Q: What does r2SCAN with HSE06 band edges give for Na vacancy in Na2HgO2 in I4/mmm (remark: further charges may be stable)?
A: The no. of unpaired electrons for defect charge 0 is 1 and the no. of unpaired electrons for defect charge -1 is 0.00.